{"compound": "barium zirconium selenide", "space_group": "No. 62", "method": "G₀W₀@r²SCAN (with r²SCAN's spin-orbit coupling added)", "computed minimum direct band gap (G0W0+SOC) [eV]": 1.19, "computed G0W0+SOC direct–fundamental gap difference [eV]": 0.00}
{"compound": "bismuth zinc titanate", "space_group": "No. 143", "method": "G₀W₀@r²SCAN (with r²SCAN's spin-orbit coupling added)", "computed minimum direct band gap (G0W0+SOC) [eV]": 4.47, "computed G0W0+SOC direct–fundamental gap difference [eV]": 0.10}
{"compound": "cubic perovskite lead zirconium oxide", "method": "G₀W₀@r²SCAN (with r²SCAN's spin-orbit coupling added)", "computed minimum direct band gap (G0W0+SOC) [eV]": 3.24, "computed G0W0+SOC direct–fundamental gap difference [eV]": 0.01}
{"compound": "Al5Be2GaN10Si2", "space_group": "No. 4", "method": "G₀W₀@r²SCAN (with r²SCAN's spin-orbit coupling added)", "computed minimum direct band gap (G0W0+SOC) [eV]": 6.66}
{"compound": "Li3Y2InF12", "space_group": "P2/c", "method": "G₀W₀@r²SCAN (with r²SCAN's spin-orbit coupling added)", "computed minimum direct band gap (G0W0+SOC) [eV]": 9.17, "computed G0W0+SOC direct–fundamental gap difference [eV]": 0.00}
{"compound": "SSbSeTl", "space_group": "No. 11", "method": "G₀W₀@r²SCAN (with r²SCAN's spin-orbit coupling added)", "computed minimum direct band gap (G0W0+SOC) [eV]": 0.54, "computed G0W0+SOC direct–fundamental gap difference [eV]": 0.09}
{"compound": "IrSbTe", "space_group": "No. 198", "method": "G₀W₀@r²SCAN (with r²SCAN's spin-orbit coupling added)", "computed minimum direct band gap (G0W0+SOC) [eV]": 1.47, "computed G0W0+SOC direct–fundamental gap difference [eV]": 0.41}
{"compound": "Ge3Ir2Te3", "space_group": "No. 148", "method": "G₀W₀@r²SCAN (with r²SCAN's spin-orbit coupling added)", "computed minimum direct band gap (G0W0+SOC) [eV]": 1.34, "computed G0W0+SOC direct–fundamental gap difference [eV]": 0.00}
{"compound": "BN", "space_group": "R3m", "method": "G₀W₀@r²SCAN", "computed minimum direct band gap (G0W0+SOC) [eV]": 10.10, "computed G0W0+SOC direct–fundamental gap difference [eV]": 2.29}
{"compound": "OsSbSe", "space_group": "No. 61", "method": "G₀W₀@r²SCAN (with r²SCAN's spin-orbit coupling added)", "computed minimum direct band gap (G0W0+SOC) [eV]": 1.15, "computed G0W0+SOC direct–fundamental gap difference [eV]": 0.00}
{"compound": "Pb3Se4Sr", "space_group": "No. 221", "method": "G₀W₀@r²SCAN (with r²SCAN's spin-orbit coupling added)", "computed minimum direct band gap (G0W0+SOC) [eV]": 0.52, "computed G0W0+SOC direct–fundamental gap difference [eV]": 0.00}
{"compound": "russellite BWO", "method": "G₀W₀@r²SCAN (with r²SCAN's spin-orbit coupling added)", "computed minimum direct band gap (G0W0+SOC) [eV]": 3.76, "computed G0W0+SOC direct–fundamental gap difference [eV]": 0.01}
{"compound": "BaHgSnTe4", "space_group": "P4/nbm", "method": "G₀W₀@r²SCAN (with r²SCAN's spin-orbit coupling added)", "computed minimum direct band gap (G0W0+SOC) [eV]": 1.17, "computed G0W0+SOC direct–fundamental gap difference [eV]": 0.00}
{"compound": "H2InO4Tl", "space_group": "No. 6", "method": "G₀W₀@r²SCAN (with r²SCAN's spin-orbit coupling added)", "computed minimum direct band gap (G0W0+SOC) [eV]": 2.36, "computed G0W0+SOC direct–fundamental gap difference [eV]": 0.00}
{"compound": "S5SbSe", "space_group": "No. 1", "method": "G₀W₀@r²SCAN (with r²SCAN's spin-orbit coupling added)", "computed minimum direct band gap (G0W0+SOC) [eV]": 2.70, "computed G0W0+SOC direct–fundamental gap difference [eV]": 0.01}
{"compound": "GeSiO4", "space_group": "P2/c", "method": "G₀W₀@r²SCAN (with r²SCAN's spin-orbit coupling added)", "computed minimum direct band gap (G0W0+SOC) [eV]": 6.48, "computed G0W0+SOC direct–fundamental gap difference [eV]": 0.00}